Calculated properties

Within r2SCAN on HSE06 geometries, magnesium on the gallium site paired with manganese on the gallium site in wurtzite GaN (q = -1, S = 2, approx. Cs point group) is found to have a net spin on all the Ga atoms of 0.12 electrons, a net spin on all the Mg atoms of 0.00 electrons, a net spin on all the Mn atoms of 3.71 electrons and a net spin on all the N atoms of 0.17 electrons.

A C atom (bonded to 3 H and In; one of 2 alike) of intact adsorbed InMe3 on pristine surface of amorphous Al2O3 (0.90 nm⁻² coverage) was studied in HSE06 ΔSCF on r2SCAN+rVV10 geometries (remark: its lab check passed, but had no case like this; one small patch, and a learned potential made the glass; partly dissociated, with a bond stretched by over 18%; at best metastable, as a reacted form is lower), where its core-level C 1s binding energy (from the vacuum level of the adsorbate-free surface, calibrated to one measured line) equals 289.63 eV.

A neutral As atom on Sb's site in clean AlSb(110) surface (1.61 nm² slab cell) was studied in r2SCAN+rVV10 (remark: this method missed its lab check), where its segregation energy from the sixth atomic layer to the top atomic layer (negative if favourable) equals 0.11 eV, its segregation energy from the sixth atomic layer to the second atomic layer (negative if favourable) equals -0.04 eV, its segregation energy from the sixth atomic layer to the third atomic layer (negative if favourable) equals 0.05 eV and its segregation energy from the sixth atomic layer to the fourth atomic layer (negative if favourable) equals 0.00 eV.

gaseous MoO(OMe)2 (name: dimethoxooxomolybdenum) was studied in binary-encounter-Bethe (BEB) theory on G0W0 levels//ωB97X-D3(BJ) (remark: not checked against measurements; a ground state's spin is unsure), where its peak total electron-impact ionization cross section equals 16.6 Å² and its electron energy at the peak of the ionization cross section equals 82 eV.

the product complex of the gas-phase reaction Ti(N(CH3)2)4 + Si(NH2)4 → Ti(N(CH3)2)3(NH2) + Si(NH2)3(N(CH3)2) (singlet; second reactant: a molecular model of an amino group; surface modeled: silicon nitride) was studied in ωB97X-D3(BJ), where its Si-N distance (bond that the reaction forms) equals 1.73 Å and its Si-N Mayer bond order (bond that the reaction forms) equals 1.03.

Within rev-vdW-DF2, the reaction Si2H6* → SiH3SiH2* + H* on Si-terminated tetragonal MoSi2(112) precovered with 5.6 I per nm² (1.24 nm² cell) (remark: this method missed its lab check on clean surfaces' barriers; the surface itself rearranges; the layer rearranges into a higher form than its reference, and a lower one may exist; the barrier may be far too high, as the path may not begin at the reactant's lowest pose; the search may have missed a lower arrangement of the layer) is found to have a reverse activation barrier from the separately adsorbed products of 0.80 eV.

Within HSE, carbon on the oxygen site paired with titanium on the gallium site in monoclinic Ga2O3 (charge 0, spin 1/2, on the Ga site with 6 O at a mean 2.00 Å and the O site with 3 Ga at a mean 1.87 Å, about Cs symmetry, nucleus: O with 2 Ga at 1.85 to 2.00 Å and 1 Ti at 1.92 Å, 2.89 Å from the atom with the most spin, mean of 2 alike) (remark: this charge is never the stable one) is found to have an isotropic ¹⁷O hyperfine coupling a of -1.45 MHz, an axial ¹⁷O hyperfine coupling b (A∥ = a + 2b) of -3.44 MHz, a net spin on the atom (in its Voronoi cell) of 0.019 electrons and a net p spin on the atom (in its PAW sphere) of 0.014 electrons.

Rhodium on the hafnium site in m-HfO2 (charge state 0, total spin 1/2, approximate point group C1) was studied in DD-PBE0 on HSE06 geometries, where its net spin on all the Hf atoms equals 0.01 electrons, its net spin on all the O atoms equals 0.25 electrons and its net spin on all the Rh atoms equals 0.74 electrons.